r²SCAN on HSE06 geometries run on monoclinic zirconia, Ga_{Zr}-Ta_{Zr} pair, charge +1, spin 1/2, about C1 symmetry, nucleus: Zr with 7 O at 2.04 to 2.27 Å, 2.27 Å from the atom with the most spin (remark: a lower, rearranged state exists) finished: ⁹¹Zr nuclear quadrupole coupling constant (NQCC) = -32.9 MHz, spin density integrated over the atom's Voronoi cell = -0.014 electrons
HSE06 run on ordered Hf0.5Zr0.5O2 [Pc, No. 7], Al_{Hf}-Y_{Hf} pair, polar orthorhombic phase, Hf and Zr in alternate (001) planes, charge -1, spin 1/2, about C1 symmetry, nucleus: Zr with 7 O at 2.06 to 2.33 Å, 3.62 Å from the atom with the most spin (remark: this charge is never the stable one) finished: ⁹¹Zr nuclear quadrupole coupling constant (NQCC) = -28.7 MHz, quadrupolar asymmetry parameter ηQ = 0.71, spin density integrated over the atom's Voronoi cell = -0.001 electrons, net s-electron spin within the atom's projector augmented-wave sphere = -0.001 electrons, d-projected spin magnetization within the atom's PAW sphere = -0.001 electrons